DFT results

With LC-ωPBE, we obtain for KGdSSe (R3m) (on the lattice of KLaSSe) a calculated energy gap of 7.78 eV.
With HSE06+D3, we obtain for C4H4O2 (P-1, #2) (under 4 GPa pressure) a calculated energy gap of 4.98 eV.
With HSEsol, we obtain for HgAsP (C2, #5) (-3.6% strain applied along the [010] axis) a calculated energy gap of 0.00 eV.
With DFT-HSE06, we obtain for CdNiCu4 (P4/mmm, #123) (in the Pt4NiCd lattice) a calculated energy gap of 0.00 eV.
With DFT-HSE06, we obtain for MgCd5Se4Te2 (P3m1, #156) (+0.8% strain applied along the [11-20] axis) a calculated energy gap of 1.05 eV.
With DFT-r2SCAN, we obtain for BaSrMg2Si2 (P4mm) a calculated energy gap of 0.00 eV.
Calculations on Ag3CoSc4 (P4/mmm, #123) (+1.2% strain applied along the [001] axis) with DFT-r2SCAN yield a calculated energy gap of 0.00 eV.
Calculations on Ge3SeTe2 (Immm, #71) with DFT-HSE06 yield a calculated energy gap of 0.41 eV.
With DFT-HSE06, we obtain for IrCo5Ti6 (Immm, #71) (-2% strain applied along the [010] axis) a calculated energy gap of 0.00 eV.
With DFT-PBEsol, we obtain for AuYSi (P63/mmc, #194) a calculated energy gap of 0.00 eV.
Calculations on TaGe2 (Pnma, #62) (+1% strain applied along the [100] axis) with HISS yield a calculated energy gap of 0.00 eV. Measurements on unstrained TaGe2 (phase not stated) find a band gap of 0 eV (metallic, no gap).
Calculations on ZnAg2SiTe4 (I-4, #82) with B3LYP yield a calculated energy gap of 1.79 eV.